CHCHCHCCHCHC + O → CCHCHCCHCHC + OH reaction with all species adsorbed on Rh(211) by harmonic transition-state theory on r2SCAN+rVV10//rev-vdW-DF2 (remark: the same calculation in rev-vdW-DF2 missed its lab check on barriers; the slab's lower magnetic state isn't used) → log10 of the site-normalized forward rate constant in s⁻¹ at unit coverages, 200 °C -1.9, log10 of the site-normalized forward rate constant in s⁻¹ at unit coverages, 300 °C 0.7, log10 of the site-normalized forward rate constant in s⁻¹ at unit coverages, 400 °C 2.5, log10 of the backward rate constant in site⁻¹ s⁻¹ at 300 °C and unit coverages -5.5
reaction Ru(cymene)(chd)* → Ru(cyclo[CH2CHCHCHCHCH])(cymene)* + H* on Ru(0001) precovered with 10.1 H per nm², 1.59 nm² cell, chd: 1,3-cyclohexadiene, cymene: p-cymene by harmonic transition-state theory on r2SCAN+rVV10//rev-vdW-DF2 (remark: the same calculation in rev-vdW-DF2 missed its lab check on clean surfaces' barriers; the search may have missed a lower arrangement of the layer; may be too fast, as any rise to the separated fragments isn't counted) → log10 kf(200 °C) in s⁻¹ 6.1, log10 kf(300 °C) in s⁻¹ 7.3, log10 kf(400 °C) in s⁻¹ 8.2
SiCl2F_ad → SiClF_ad + Cl_ad on TiSi2(021) (C49 phase, Si termination, axes b > c > a) by harmonic transition-state theory on r2SCAN+rVV10//rev-vdW-DF2 (remark: the same calculation in rev-vdW-DF2 missed its lab check on barriers; the barrier may be too low, as DFT didn't follow the whole path) → log10 kf(200 °C) in s⁻¹ 6.5, log10 kf(300 °C) in s⁻¹ 7.6, log10 kf(400 °C) in s⁻¹ 8.4, log10 of the backward rate constant in site⁻¹ s⁻¹ at 300 °C and unit coverages 2.5
Nb(CH3)Cl(ads) → NbCl(ads) + CH3(ads) on NbSi2(10-12) with Si termination by harmonic transition-state theory on r2SCAN+rVV10//rev-vdW-DF2 (remark: the same calculation in rev-vdW-DF2 missed its lab check on barriers) → log10 kf(200 °C) in s⁻¹ 6.0, log10 kf(300 °C) in s⁻¹ 7.3, log10 kf(400 °C) in s⁻¹ 8.2, log10 of the backward rate constant in site⁻¹ s⁻¹ at 300 °C and unit coverages 1.6
H atom transfer from adsorbed CH3C(CH)NH to the Si-terminated CoSi2(111) surface, leaving CH3C(CH)N* by harmonic transition-state theory on optB88-vdW//rev-vdW-DF2 (remark: the same calculation in rev-vdW-DF2 missed its lab check on barriers) → log10 kf(200 °C) in s⁻¹ 1.7, log10 kf(300 °C) in s⁻¹ 3.6, log10 kf(400 °C) in s⁻¹ 5.0, log10 of the backward rate constant in site⁻¹ s⁻¹ at 300 °C and unit coverages 5.3
surface step cyclo[CH(SiCl3)CHCHCHCH]* → (Cp)* + SiCl3* on the Ru/Si-terminated CsCl-type RuSi(110) surface by harmonic transition-state theory on r2SCAN+rVV10//rev-vdW-DF2 (remark: the same calculation in rev-vdW-DF2 missed its lab check on barriers) → log10 kf(200 °C) in s⁻¹ -6.9, log10 kf(300 °C) in s⁻¹ -3.3, log10 kf(400 °C) in s⁻¹ -0.7, log10 of the backward rate constant in site⁻¹ s⁻¹ at 300 °C and unit coverages -10.5, reactive sticking coefficient at 300 °C (log10) -9.3
elementary step CCHCHCHC* → CCHCHCC* + H* at the Al/Sc-terminated (111) surface of Al3Sc by harmonic transition-state theory on RPBE//rev-vdW-DF2 (remark: a much lower path may exist) → log10 kf(200 °C) in s⁻¹ 0.1, log10 kf(300 °C) in s⁻¹ 2.4, log10 kf(400 °C) in s⁻¹ 4.0, log10 of the backward rate constant in site⁻¹ s⁻¹ at 300 °C and unit coverages 5.0
reaction Ta(CH3NCH2)(N(CH3)2)* → Ta(N(CH3)2)* + CH3NCH2* on N-terminated ε-TaN(10-11) by harmonic transition-state theory on r2SCAN+rVV10//rev-vdW-DF2 (remark: the same calculation in rev-vdW-DF2 missed its lab check on barriers) → log10 kf(200 °C) in s⁻¹ 3.3, log10 kf(300 °C) in s⁻¹ 5.0, log10 kf(400 °C) in s⁻¹ 6.2, log10 of the backward rate constant in site⁻¹ s⁻¹ at 300 °C and unit coverages 3.3
splitting of CH3* into CH2* and H* on the (111) face of iridium already carrying 7.8 CH3 per square nanometer, 1.03 nm² cell by harmonic transition-state theory on RPBE//rev-vdW-DF2 → log10 kf(200 °C) in s⁻¹ 10.6, log10 kf(300 °C) in s⁻¹ 11.1, log10 kf(400 °C) in s⁻¹ 11.5
reaction TiCl4* + SiCl3* → TiCl3* + SiCl4* on Si-terminated TiSi(210) (axes b < c < a) by harmonic transition-state theory on r2SCAN+rVV10//rev-vdW-DF2 (remark: the same calculation in rev-vdW-DF2 missed its lab check on barriers) → log10 of the site-normalized forward rate constant in s⁻¹ at unit coverages, 200 °C -8.6, log10 of the site-normalized forward rate constant in s⁻¹ at unit coverages, 300 °C -5.0, log10 of the site-normalized forward rate constant in s⁻¹ at unit coverages, 400 °C -2.4, log10 of the backward rate constant in site⁻¹ s⁻¹ at 300 °C and unit coverages 6.9
the reaction NiCp2* → Ni(cyclo[CCHCHCHCH])(Cp)* + H* on Ni/Si-terminated NiSi(111) precovered with 2.6 H per nm², 1.54 nm² cell by harmonic transition-state theory on RPBE//rev-vdW-DF2 (remark: may be too fast, as any rise to the separated fragments isn't counted) → log10 kf(200 °C) in s⁻¹ 4.4, log10 kf(300 °C) in s⁻¹ 6.1, log10 kf(400 °C) in s⁻¹ 7.3
scission of CH3CH2CH2* into CH3CHCH2* and H* on Si-terminated MnP-type RhSi(011) (cell axes ordered b < a < c) by harmonic transition-state theory on r2SCAN+rVV10//rev-vdW-DF2 (remark: the same calculation in rev-vdW-DF2 missed its lab check on barriers) → log10 kf(200 °C) in s⁻¹ 0.9, log10 kf(300 °C) in s⁻¹ 3.1, log10 kf(400 °C) in s⁻¹ 4.7, log10 of the backward rate constant in site⁻¹ s⁻¹ at 300 °C and unit coverages 8.5